According to r²SCAN+rVV10, the band of the umbrella of CH3 bonded to Si (3 modes per cell) at the reacting site after the step Hf-O-H* + SiMe3(NMe2) → Hf-O-SiMe3* + HNMe2 (earlier: HfCl4 binds at O-H and loses Cl as HCl, then H2O replaces the grafted group's Cl with OH, releasing HCl (three times)) on α-cristobalite SiO2(101) with 4.9 single silanols per nm² (1.6 nm² cell) (remark: such values missed their lab check in r2SCAN+rVV10; the product may have lower forms) has a harmonic wavenumber (intensity-weighted mean) of 1264 cm-1 and a harmonic wavenumber with D in place of H of 1006 cm-1. At the r²SCAN on HSE06 geometries level, N replacing O paired with Cu in an interstitial position (N_O–Cu_i) in monoclinic HfO2 (charge -1, spin 1/2, on the O site with 4 Hf at a mean 2.20 Å, about C1 symmetry, nucleus: O with 1 Cu at 1.97 Å and 3 Hf at 2.10 to 2.20 Å, 1.97 Å from the atom with the most spin) (remark: this charge is never the stable one; in a test radical the isotropic part was over 25% off the all-electron value) shows an isotropic ¹⁷O hyperfine coupling a of -27.9 MHz and an axial ¹⁷O hyperfine coupling b (A∥ = a + 2b) of -10.9 MHz. At the rev-vdW-DF2 level, the band of the C-H stretch of CH bonded to two C and Ru (10 modes per cell) at the reacting site after the step RuCp2 → Ru(C5H5)* + C5H5* on Ru(0001), with a quarter layer of O in hcp hollows (2×2) (1.0 nm² cell) (remark: such values missed their lab check in r2SCAN+rVV10; another conformer than in r2SCAN+rVV10; the product may have lower forms) shows a harmonic wavenumber (intensity-weighted mean) of 3140 cm-1.